Computed values

We ran harmonic transition-state theory on rev-vdW-DF2 on the reaction HN(CH3)2* → N(CH3)2* + H* on Si/Ti-terminated C54-TiSi2(131) (axes a < b < c) (remark: this method missed its lab check on barriers) and found that its log10 of the forward rate constant in s⁻¹ at 200 °C is 5.4, its log10 of the forward rate constant in s⁻¹ at 300 °C is 6.7, its log10 of the forward rate constant in s⁻¹ at 400 °C is 7.7, its 300 °C reverse rate constant per site at unit coverages, log10(k/s⁻¹) is 6.7 and its log₁₀ of the surface reaction probability per collision from the gas phase at 300 °C is 0.0.